Computed values

With HSE06, we obtain for Li2AgSnF8 (Cmmm, No. 65) a calculated E_gap of 3.1 eV.

Calculations on (NS2)(AsF6) (C2/m, No. 12) with r2SCAN+rVV10 shifted to the HSE06 gap yield a RI (long-wavelength limit) of 1.92, a high-frequency dielectric constant of 3.69, a RI at 589 nm of 2.10, a Δn (long-wavelength limit) of 1.028, a Δn(589 nm) of 1.379 and a photon energy at which the direct absorption coefficient reaches 1 μm⁻¹ of 3.33 eV.